Simulation summary

With AFQMC, we obtain for K2SrSnS4 in I-42m an energy of cohesion of 3.786 eV atom⁻¹.

With AFQMC, we obtain for KB3S5 in P1 an energy of cohesion of 4.548 eV atom⁻¹.

With AFQMC, we obtain for In2Al3P5 in Imm2 an energy of cohesion of 3.948 eV atom⁻¹.

With AFQMC, we obtain for CsRbH4N2 in Pm an energy of cohesion of 2.983 eV atom⁻¹.